First-principles data

hexagonal VAuGa (No. 189), fixed VIrGa cell
functional: HSE
theoretical band gap Eg: 0.00 eV

tetragonal MgPt₅As (No. 123)
functional: MN15-L
theoretical band gap Eg: 0.00 eV

monoclinic Cu₂CoCrO₄ (No. 12), (001) in-plane biaxial strain of -1.2%
functional: HSE
theoretical band gap Eg: 2.68 eV

trigonal AlSiP (No. 156), uniaxial strain ∥ [0001]: -1.5%
functional: WC
theoretical band gap Eg: 0.92 eV

monoclinic NaAlSe₂ (No. 5), uniaxial strain ∥ [010]: -2.4%
functional: HSE
theoretical band gap Eg: 3.67 eV

orthorhombic BaCaCuAg (No. 38), fixed BaCaAuAg cell
functional: r²SCAN
theoretical band gap Eg: 0.00 eV

CdZn2SSe2 (Cm), +2% uniaxial strain along [100]
functional: rev-vdW-DF2
theoretical band gap Eg: 0.73 eV

trigonal NbVW (No. 164)
functional: PBEsol+DMFT
theoretical band gap Eg: 0.00 eV

rhombohedral PdNiF₆ (No. 148), +0.75% shear, axes [0001] and [112̄0]
functional: HSE
theoretical band gap Eg: 3.56 eV

triclinic Ga₂SeS₃ (No. 1)
functional: HSE
theoretical band gap Eg: 1.86 eV

monoclinic Ag₃InGa₂Te₆ (No. 5)
functional: HSE
theoretical band gap Eg: 0.60 eV

tetragonal ZnInAlS₄ (No. 82), fixed ZnGaAlS₄ cell
functional: HSE
theoretical band gap Eg: 3.50 eV

orthorhombic SrVNO₂ (No. 46)
functional: HSE
theoretical band gap Eg: 2.95 eV

tetragonal Ti₂NbB₂ (No. 127), fixed Ti₂VB₂ cell
functional: HSE
theoretical band gap Eg: 0.00 eV

orthorhombic W₂IrNi (No. 47)
functional: TM
theoretical band gap Eg: 0.00 eV

tetragonal Sn₂CuIn (No. 123), fixed Ag₂CuIn cell
functional: LDA
theoretical band gap Eg: 0.00 eV